Relaxed structures from a DFT study of a free-standing (-101) film of 8 cation layers cut from monoclinic (P21/c) HfO2; with 3 NH3 taken up on each face per 35 Å² cell

They can include metastable forms, forms that only their symmetry keeps from distorting, and reference structures, such as a clean host or a free molecule. Many lattices were held, and may come from another functional. Learned potentials proposed many of the starting structures, and made any amorphous part.

A film (18 H, 16 Hf, 6 N and 32 O atoms), relaxed in r2SCAN+rVV10:
72
Lattice="5.1829 0 0 0 6.6928 0 0 0 36.8" pbc="T T F"
H 0.087 3.246 7.006
H 0.315 1.674 7.313
N 0.269 2.587 7.757
H 4.603 2.574 8.336
H 2.047 2.577 8.671
H 3.919 5.571 9.057
O 2.821 2.431 9.25
H 3.482 0.49 9.285
H 1.606 4.859 9.468
N 3.911 6.348 9.709
H 4.873 6.616 9.932
N 1.561 4.73 10.474
H 0.571 4.702 10.712
Hf 2.459 2.761 11.231
O 1.367 0.909 11.346
O 3.844 1.313 11.711
Hf 2.783 6.18 11.764
O 3.705 4.245 12.018
O 0.986 3.072 12.608
Hf 0.224 1.135 13.087
O 1.293 5.823 13.258
O 3.942 6.265 13.575
Hf 4.973 4.34 13.687
O 4.256 2.453 14.234
O 1.698 1.288 14.545
Hf 2.372 6.076 15.148
O 1.326 4.106 15.275
O 3.844 4.567 15.535
Hf 2.8 2.599 15.666
O 3.475 0.676 16.283
O 0.871 6.257 16.511
Hf 0.21 4.329 17.114
O 1.254 2.358 17.256
O 3.922 2.83 17.508
Hf 4.968 0.863 17.664
O 4.31 5.624 18.275
O 1.719 4.519 18.476
Hf 2.377 2.588 19.087
O 1.331 0.621 19.243
O 3.846 1.092 19.495
Hf 2.801 5.815 19.637
O 3.463 3.886 20.239
O 0.884 2.775 20.468
Hf 0.209 0.853 21.085
O 1.253 5.577 21.216
O 3.918 6.038 21.476
Hf 4.965 4.068 21.603
O 4.291 2.163 22.206
O 1.665 0.999 22.518
Hf 2.383 5.805 23.064
O 1.352 3.88 23.176
O 3.886 4.321 23.493
Hf 2.818 2.316 23.665
O 3.581 0.38 24.141
O 1.118 5.9 24.735
O 1.255 2.14 25.041
Hf 0.193 3.965 24.986
O 3.96 2.543 25.408
Hf 5.054 0.691 25.521
H 3.163 5.447 26.035
N 4.152 5.417 26.275
H 2.281 3.539 26.82
N 1.318 3.801 27.042
H 4.195 5.285 27.281
O 0.241 1.017 27.501
H 0.894 2.962 27.465
H 1.32 4.577 27.695
H 4.651 0.876 28.083
H 2.028 0.902 28.418
N 2.88 0.917 28.993
H 2.949 1.861 29.361
H 2.692 0.324 29.794

A film (18 H, 16 Hf, 6 N and 32 O atoms), relaxed in r2SCAN+rVV10:
72
Lattice="5.1829 0 0 0 6.6928 0 0 0 36.9" pbc="T T F"
H 0.073 2.834 6.996
H 0.418 1.443 7.748
N 0.286 2.437 7.905
H 4.611 2.518 8.464
H 2.063 2.59 8.788
H 3.903 5.565 9.18
H 3.48 0.488 9.41
O 2.828 2.442 9.377
H 1.59 4.856 9.591
N 3.899 6.341 9.835
H 4.862 6.599 10.062
N 1.548 4.728 10.598
H 0.559 4.697 10.838
Hf 2.449 2.761 11.355
O 1.356 0.91 11.465
O 3.832 1.312 11.836
Hf 2.77 6.179 11.888
O 3.691 4.244 12.147
O 0.972 3.072 12.73
Hf 0.213 1.136 13.21
O 1.28 5.824 13.38
O 3.93 6.265 13.7
Hf 4.962 4.34 13.812
O 4.249 2.451 14.363
O 1.692 1.289 14.664
Hf 2.361 6.076 15.271
O 1.317 4.106 15.395
O 3.833 4.567 15.66
Hf 2.788 2.599 15.79
O 3.455 0.674 16.415
O 0.849 6.259 16.623
Hf 0.199 4.328 17.234
O 1.239 2.359 17.375
O 3.911 2.831 17.632
Hf 4.957 0.865 17.784
O 4.315 5.62 18.412
O 1.728 4.524 18.576
Hf 2.363 2.591 19.209
O 1.324 0.622 19.356
O 3.832 1.096 19.612
Hf 2.792 5.817 19.752
O 3.423 3.882 20.39
O 0.838 2.788 20.554
Hf 0.202 0.859 21.193
O 1.236 5.569 21.325
O 3.914 6.043 21.587
Hf 4.946 4.07 21.733
O 4.313 2.154 22.358
O 1.711 1.024 22.555
Hf 2.365 5.796 23.144
O 1.337 3.868 23.304
O 3.854 4.331 23.607
Hf 2.794 2.344 23.76
O 3.507 0.382 24.271
O 0.994 5.954 24.691
O 1.234 2.08 25.132
Hf 0.227 3.97 25.154
Hf 4.992 0.677 25.54
O 3.95 2.56 25.523
H 3.249 5.346 26.459
N 4.26 5.477 26.507
H 2.135 3.434 26.748
O 1.382 4.024 26.9
H 4.541 5.202 27.444
N 0.163 1.322 27.744
H 0.581 2.258 27.693
H 4.467 1.413 28.244
H 0.779 0.693 28.288
H 1.748 5.213 28.286
H 2.917 6.159 28.921
N 1.927 5.949 28.989
H 1.785 5.536 29.904
